Simulation summary

| Crystal | Symmetry | System | Theory | Result |
|---|---|---|---|---|
| NaH3N2C2O3 | #11 | phosphorus at the oxygen position (site 1 of 3), on 1 of 12 sublattice sites | r²SCAN | energy of substitution 3.75 eV |
| CoCs2SeSF | #156 | - | HSE | mixing enthalpy with respect to P-3m1 Cs2CoS2F and P-3m1 Cs2CoSe2F 2.658 meV per atom |